Task: estimate the r2SCAN and r2SCAN+rVV10 result for AuCdCsS2 [Cmme].
Answer: maximum polar LO phonon wavenumber 342 cm-1

Task: estimate the r2SCAN + spin-orbit coupling result for holes in yttrium oxide fluoride [Pnma].
Answer: Seebeck coefficient (1e+18 cm⁻³ doping, 900 K) 865 μV/K, Seebeck coefficient (1e+19 cm⁻³ doping, 900 K) 667 μV/K, Seebeck coefficient (1e+20 cm⁻³ doping, 900 K) 469 μV/K and Seebeck coefficient (1e+21 cm⁻³ doping, 900 K) 274 μV/K